Calculated properties

| Crystal | Symmetry | Theory | O K-edge XANES first-peak cross section (full core hole) [Mb] | Full-core-hole first-peak position in O 1s XAS [eV] | First inflection point of the O K-edge with a full core hole [eV] | Position of the oxygen K-edge absorption maximum in the full core-hole (FCH) approximation [eV] |
|---|---|---|---|---|---|---|
| FeCr(PO4)2 | P21/m | r2SCAN, with a whole hole | 0.342 | 532.54 | 530.9 | 536.7 |
| BaTm2NiO5 | Immm | r2SCAN, with a whole hole | 1.112 | 536.11 | 530.5 | 536.1 |
| Cu5O2(AsO4)2 | P-1 | r2SCAN, with a whole hole | 0.773 | 532.45 | 528.9 | 535.9 |